compound; system; functional; remark; result
gas-phase reaction Ga(iPr)3 + NH3 → Ga(iPr)2(NH2) + C3H8; -; ωB97M-V//PBE0-D3(BJ); "not checked against measurements; the barrier from the reactants' complex may be much higher"; "ΔH‡ (298 K), one step, relative to separated reactants 61.1 kJ/mol; one-step Gibbs activation energy at 298 K and 1 bar with respect to the free reactants 107 kJ/mol; one-step Gibbs activation energy at 500 K and 1 bar with respect to the free reactants 138 kJ/mol; one-step Gibbs activation energy at 700 K and 1 bar with respect to the free reactants 168 kJ/mol"
gaseous GaF(NH2)⁺; singlet, cation of: amidofluorogallium; ωB97X-D3(BJ); -; "distance between the gallium and fluorine atoms 1.673 Å; distance between the gallium and nitrogen atoms 1.740 Å; F–Ga–N angle 175 deg"